First-principles data

L12 AgCu₃, (111) surface plane, thickness t = 6.4 Å by HSE06 (remark: doubtful: it includes the strain energy of another functional's geometry) → specific surface energy 1.12 J m-2
intermetallic LuPdAl in #189, (10-10) surface plane, thickness t = 18.6 Å by MACE-MPA-0 (machine-learned potential) → specific surface energy 1.27 J m-2
intermetallic Ti₅NiGa₄ in #123, (110) surface plane, thickness t = 5.9 Å by GGA-PBEsol → specific surface energy 1.79 J m-2
intermetallic Rh₄Co in #87, (110) surface plane, thickness t = 8.3 Å by GGA-PBEsol → specific surface energy 3.03 J m-2
magnesium yttrium selenide MgY₂Se₃ in #139, (100) surface plane, thickness t = 7.9 Å by mBEEF (remark: doubtful: it includes the strain energy of another functional's geometry) → specific surface energy 0.81 J m-2
intermetallic Cu₂Al in #164, (11-20) surface plane, thickness t = 8.2 Å by PBEsol+D3(BJ) (remark: doubtful: it includes the strain energy of another functional's geometry) → specific surface energy 2.28 J m-2
CoPS in #31, (100) surface plane, thickness t = 13.4 Å by GGA-PBEsol → specific surface energy 1.82 J m-2
magnesium rhodium nickel antimonide Mg₂RhNiSb₂ in #72, (010) surface plane, thickness t = 6.2 Å by HISS (remark: doubtful: it includes the strain energy of another functional's geometry) → specific surface energy 0.69 J m-2
CdSbO2Cl in P21/m, (110) surface, 13.2 Å film by HSE06 → specific surface energy 0.34 J m-2
intermetallic MoRuAl in #107, (110) surface plane, thickness t = 6.2 Å by r²SCAN → specific surface energy 2.56 J m-2
calcium zinc oxide Ca₂ZnO₃ in #71, (001) surface plane, thickness t = 14.5 Å by GGA-PBEsol → specific surface energy 1.42 J m-2
potassium tungsten sulfide K₃WS₄ in #217, (001) surface plane, thickness t = 7.6 Å by r²SCAN → specific surface energy 0.26 J m-2
barium bismuth iodide Ba₄BiI₅ in #71, (100) surface plane, thickness t = 7.7 Å by MACE-MPA-0 (machine-learned potential) → specific surface energy 0.31 J m-2
intermetallic Mg₃Y₃Ir₂Au in #189, (10-10) surface plane, thickness t = 12.7 Å by MACE-MPA-0 (machine-learned potential) → specific surface energy 1.11 J m-2
SnSi6C in Cm, (010) surface, 5.5 Å film by GGA-PBEsol → specific surface energy 1.08 J m-2
intermetallic Ca₃ZnAl₃Sn₂ in #189, (10-10) surface plane, thickness t = 18.8 Å by HSE06 (remark: doubtful: it includes the strain energy of another functional's geometry) → specific surface energy 0.80 J m-2
TaWMo in I4mm, (110) surface, 13.5 Å film by PET-OMAD-S (machine-learned potential) → specific surface energy 3.12 J m-2
intermetallic Rh₇Ni₂ in #162, (0001) surface plane, thickness t = 12.8 Å by r²SCAN → specific surface energy 1.90 J m-2
Cs₄TeHI in #107, (100) surface plane, thickness t = 14.1 Å by WC (remark: doubtful: it includes the strain energy of another functional's geometry) → specific surface energy 0.21 J m-2
BaPt2As in I-42d, (110) surface, 5.5 Å film by r²SCAN → specific surface energy 0.93 J m-2
intermetallic CaPdCd in #62, (100) surface plane, thickness t = 10.8 Å by LDA (remark: doubtful: it includes the strain energy of another functional's geometry) → specific surface energy 1.25 J m-2
uranium tungsten carbide UWC₂ in #62, (001) surface plane, thickness t = 11.0 Å by HSE06 (remark: doubtful: it includes the strain energy of another functional's geometry) → specific surface energy 3.35 J m-2
intermetallic TiNbMo in #156, (11-20) surface plane, thickness t = 8.9 Å by HSE03+SOC (remark: doubtful: it includes the strain energy of another functional's geometry) → specific surface energy 2.38 J m-2
niobium silicide Nb₂Si in #140, (100) surface plane, thickness t = 9.2 Å by HSE06 (remark: doubtful: it includes the strain energy of another functional's geometry) → specific surface energy 3.17 J m-2